Calculated properties

Cu2Ag2Cl5 (P21/m); r²SCAN+U+rVV10; E above hull: 49 meV/atom; mass density: 4.62 g/cm3
Pd5In (Cmmm); DFT-r2SCAN; ε_2 at 3 eV excluding the intraband (Drude) term: 10; ε_2 at 5 eV excluding the intraband (Drude) term: 5.6